Within DFT (r2SCAN), Al in Ni at 650 K is found to have a grain boundary segregation free energy of -0.144 eV, a grain boundary segregation energy for the lowest-energy site of -0.189 eV and a ΔV per solute atom of 1.795 Å³.
Ga in Al at 450 K was studied in DFT (r2SCAN), where its grain boundary segregation free energy equals -0.244 eV, its grain boundary segregation energy for the lowest-energy site equals -0.300 eV and its ΔV per solute atom equals 0.991 Å³.
Within DFT (r2SCAN), the Pd(Zr) alloy at 850 K is found to have a grain boundary segregation free energy of 0.013 eV, a grain boundary segregation energy for the lowest-energy site of -0.198 eV and a ΔV per solute atom of 4.656 Å³.
Within DFT (r2SCAN), O in Ag at 850 K is found to have a grain boundary segregation free energy of -0.281 eV, a grain boundary segregation energy for the lowest-energy site of -0.703 eV and a ΔV per solute atom of 13.242 Å³.
the Ti(F) alloy at 900 K was studied in DFT (r2SCAN), where its grain boundary segregation free energy equals -0.166 eV, its grain boundary segregation energy for the lowest-energy site equals -0.149 eV and its ΔV per solute atom equals 6.134 Å³.
Within DFT (r2SCAN), the Au(Na) alloy at 400 K is found to have a grain boundary segregation free energy of -0.236 eV, a grain boundary segregation energy for the lowest-energy site of -0.245 eV and a ΔV per solute atom of 1.019 Å³.
the Ta(Y) alloy at 400 K was studied in DFT (r2SCAN), where its grain boundary segregation free energy equals -1.379 eV, its grain boundary segregation energy for the lowest-energy site equals -1.564 eV and its ΔV per solute atom equals 8.471 Å³.
the Pt(Nb) alloy at 400 K was studied in DFT (r2SCAN), where its grain boundary segregation free energy equals -0.101 eV, its grain boundary segregation energy for the lowest-energy site equals -0.204 eV and its ΔV per solute atom equals 1.523 Å³.
N in Co at 750 K was studied in DFT (r2SCAN), where its grain boundary segregation free energy equals -0.748 eV, its grain boundary segregation energy for the lowest-energy site equals -1.147 eV and its ΔV per solute atom equals 6.264 Å³.
Sr in Co at 400 K was studied in DFT (r2SCAN), where its grain boundary segregation free energy equals -3.021 eV, its grain boundary segregation energy for the lowest-energy site equals -3.459 eV and its ΔV per solute atom equals 16.459 Å³.
the Rh(Ag) alloy at 800 K was studied in DFT (r2SCAN), where its grain boundary segregation free energy equals -0.524 eV, its grain boundary segregation energy for the lowest-energy site equals -0.821 eV and its ΔV per solute atom equals 3.095 Å³.
the Co(Tl) alloy at 700 K was studied in DFT (r2SCAN), where its grain boundary segregation free energy equals -1.105 eV, its grain boundary segregation energy for the lowest-energy site equals -1.479 eV and its ΔV per solute atom equals 10.810 Å³.
Within DFT (r2SCAN), the Co(Mn) alloy at 400 K is found to have a grain boundary segregation free energy of -0.297 eV, a grain boundary segregation energy for the lowest-energy site of -0.523 eV and a ΔV per solute atom of 2.549 Å³.
Within DFT (r2SCAN), Te solute in Au at 700 K is found to have a grain boundary segregation free energy of -0.392 eV, a grain boundary segregation energy for the lowest-energy site of -0.714 eV and a ΔV per solute atom of 9.520 Å³.
Sr in Ag at 800 K was studied in DFT (r2SCAN), where its grain boundary segregation free energy equals -0.822 eV, its grain boundary segregation energy for the lowest-energy site equals -1.094 eV and its ΔV per solute atom equals 18.177 Å³.
the Mo(K) alloy at 400 K was studied in DFT (r2SCAN), where its grain boundary segregation free energy equals -2.290 eV, its grain boundary segregation energy for the lowest-energy site equals -2.645 eV and its ΔV per solute atom equals 6.339 Å³.
Within DFT (r2SCAN), Tl in Ag at 900 K is found to have a grain boundary segregation free energy of -0.222 eV, a grain boundary segregation energy for the lowest-energy site of -0.418 eV and a ΔV per solute atom of 7.466 Å³.
Within DFT (r2SCAN), the Ni(Rh) alloy at 850 K is found to have a grain boundary segregation free energy of -0.238 eV, a grain boundary segregation energy for the lowest-energy site of -0.447 eV and a ΔV per solute atom of 4.213 Å³.
Within DFT (r2SCAN), Tc in Ag at 550 K is found to have a grain boundary segregation free energy of -0.055 eV, a grain boundary segregation energy for the lowest-energy site of -0.057 eV and a ΔV per solute atom of -0.442 Å³.
the Al(H) alloy at 800 K was studied in DFT (r2SCAN), where its grain boundary segregation free energy equals -0.174 eV, its grain boundary segregation energy for the lowest-energy site equals -0.359 eV and its ΔV per solute atom equals 4.234 Å³.
Within DFT (r2SCAN), the Rh(Mg) alloy at 600 K is found to have a grain boundary segregation free energy of -0.333 eV, a grain boundary segregation energy for the lowest-energy site of -0.472 eV and a ΔV per solute atom of 1.593 Å³.
the Co(Hg) alloy at 400 K was studied in DFT (r2SCAN), where its grain boundary segregation free energy equals -0.961 eV, its grain boundary segregation energy for the lowest-energy site equals -1.405 eV and its ΔV per solute atom equals 9.126 Å³.
Within DFT (r2SCAN), the Pt(Co) alloy at 850 K is found to have a grain boundary segregation free energy of 0.146 eV, a grain boundary segregation energy for the lowest-energy site of -0.084 eV and a ΔV per solute atom of -2.874 Å³.
Within DFT (r2SCAN), Te in Ir at 450 K is found to have a grain boundary segregation free energy of -1.505 eV, a grain boundary segregation energy for the lowest-energy site of -1.684 eV and a ΔV per solute atom of 5.911 Å³.